Computed values

At the r²SCAN+rVV10 level, a-In0.67Al0.33O1.5 (remark: a learned potential made the glass) shows a dens. of 5.798 g/cc, an elastic modulus of 113.769 GPa, an average cation coordination number of 5.229, a mean nearest-neighbour bond distance of 2.051 Å and a formation energy relative to the pure elements of -2.241 eV per atom. According to r²SCAN+rVV10, amorphous In60Sn24Si16 oxide (remark: a learned potential made the glass) has a harmonic specific heat at 500 K of 0.461 J g⁻¹ K⁻¹ and a harmonic specific heat at 600 K of 0.477 J g⁻¹ K⁻¹.